PBEsol ΔSCF on HSE06 geometries run on pseudomorphic Si0.5Ge0.5 on Si(001), Ge atom (bonded to 2 Si at 2.40 to 2.41 Å and 2 Ge at 2.43 to 2.44 Å; 3.9 Å from the defect's centre; 4.9 Å into the Si0.5Ge0.5 from the interface) at a Si vacancy (charge -1; spin moment 1 μB; 2.1 Å into the Si0.5Ge0.5 from the interface) in a stack (remark: atoms' shifts narrowly missed their lab check; one small model of the interface) finished: initial-state part of the Ge 2p shift (relative to the mean line inside the Si0.5Ge0.5 without the defect) = -0.21 eV, final-state (screening) part of the Ge 2p shift (relative to the mean line inside the Si0.5Ge0.5 without the defect) = -0.05 eV